Cu₃Sn (space group P6₃/mmc), (0001) top surface, current in that plane and perpendicular to [11-20], single crystal with fully diffuse surfaces; r2SCAN + a Boltzmann size-effect model (remark: not checked against measurements; its bulk resistivity comes from a calculation that missed its lab check); ρ(295 K) of a square wire, w = h = 5 nm 27.1 micro-ohm cm; ρ(295 K) of a square wire, w = h = 10 nm 17.2 micro-ohm cm; ρ(295 K) of a square wire, w = h = 20 nm 12.2 micro-ohm cm
9R lithium metal, averaged over orientations, single crystal with fully diffuse surfaces; r2SCAN + a Boltzmann size-effect model (remark: not checked against measurements); ρ(295 K) of a square wire, w = h = 5 nm 28.5 micro-ohm cm; ρ(295 K) of a square wire, w = h = 10 nm 18.7 micro-ohm cm; ρ(295 K) of a square wire, w = h = 20 nm 13.7 micro-ohm cm; ρ(295 K) of a square wire, w = h = 50 nm 10.8 micro-ohm cm
AlLuPd (space group P-62m), (10-11) top surface, current along [-12-10], single crystal with fully diffuse surfaces; PBEsol + a Boltzmann size-effect model (remark: not checked against measurements; its bulk resistivity comes from a calculation that missed its lab check; the lattice has imaginary phonons at 295 K in one or more functionals); ρ(295 K) of a square wire, w = h = 5 nm 69.8 micro-ohm cm; ρ(295 K) of a square wire, w = h = 10 nm 54.5 micro-ohm cm; ρ(295 K) of a square wire, w = h = 20 nm 46.5 micro-ohm cm
Ru2Si (space group Pnma), averaged over orientations, single crystal with fully diffuse surfaces; r2SCAN + a Boltzmann size-effect model (remark: not checked against measurements; its bulk resistivity comes from a calculation that missed its lab check); ρ(295 K) of a square wire, w = h = 5 nm 70.3 micro-ohm cm; ρ(295 K) of a square wire, w = h = 10 nm 56.3 micro-ohm cm; ρ(295 K) of a square wire, w = h = 20 nm 49.5 micro-ohm cm; ρ(295 K) of a square wire, w = h = 50 nm 45.6 micro-ohm cm
ditantalum nitride (Ta₂N) (space group P-3m1), averaged over orientations, single crystal with fully diffuse surfaces; RPBE + a Boltzmann size-effect model (remark: not checked against measurements; its bulk resistivity comes from a calculation that missed its lab check); ρ(295 K) of a square wire, w = h = 5 nm 38.9 micro-ohm cm; ρ(295 K) of a square wire, w = h = 10 nm 28.1 micro-ohm cm; ρ(295 K) of a square wire, w = h = 20 nm 22.8 micro-ohm cm; ρ(295 K) of a square wire, w = h = 50 nm 19.9 micro-ohm cm
δ′-Al3Li (space group Pm-3m), (111) top surface, current in that plane and perpendicular to [10-1], single crystal with fully diffuse surfaces; r2SCAN + a Boltzmann size-effect model (remark: not checked against measurements; its bulk resistivity comes from a calculation that missed its lab check); ρ(295 K) of a square wire, w = h = 5 nm 20.7 micro-ohm cm; ρ(295 K) of a square wire, w = h = 10 nm 12.7 micro-ohm cm; ρ(295 K) of a square wire, w = h = 20 nm 8.55 micro-ohm cm
D022 niobium trialuminide (space group I4/mmm), (110) top surface, current along [1-11], single crystal with fully diffuse surfaces, D022 structure; r2SCAN + a Boltzmann size-effect model (remark: not checked against measurements; its bulk resistivity comes from a calculation that missed its lab check); ρ(295 K) of a square wire, w = h = 5 nm 170 micro-ohm cm; ρ(295 K) of a square wire, w = h = 10 nm 101 micro-ohm cm; ρ(295 K) of a square wire, w = h = 20 nm 64.0 micro-ohm cm
CaPd2P2 (space group I4/mmm), (110) top surface, current in that plane and perpendicular to [1-11], single crystal with fully diffuse surfaces; r2SCAN + a Boltzmann size-effect model (remark: not checked against measurements; its bulk resistivity comes from a calculation that missed its lab check); ρ(295 K) of a square wire, w = h = 5 nm 59.2 micro-ohm cm; ρ(295 K) of a square wire, w = h = 10 nm 42.3 micro-ohm cm; ρ(295 K) of a square wire, w = h = 20 nm 33.8 micro-ohm cm